{"compound": "ScSi₂NbTe₈", "space_group": "Cm", "system": "uniaxially strained by -2.25% along [010]", "method": "DFT (PBEsol)", "maximum distance from Si to its first-shell neighbors [angstrom]": 2.729}
{"compound": "ordered PbGe₀.₅Si₂.₅", "space_group": "Cm", "system": "uniaxially strained by -2% along [010]", "method": "r2SCAN meta-GGA", "maximum distance from Si to its first-shell neighbors [angstrom]": 2.613, "mean transverse normal strain [%]": 0.470}
{"compound": "ordered Si₀.₅Ge₀.₅", "space_group": "Cm", "system": "uniaxially strained by +3% along [100]", "method": "DFT-LDA", "maximum distance from Si to its first-shell neighbors [angstrom]": 2.431, "mean transverse normal strain [%]": -0.658}
{"compound": "Hf₃Co₂Si₃", "space_group": "Cmcm", "system": "biaxial ε_∥ = +1%, (001) plane", "method": "DFT (PBE)", "maximum distance from Si to its first-shell neighbors [angstrom]": 3.041, "strain perpendicular to the (001) plane [%]": -0.594}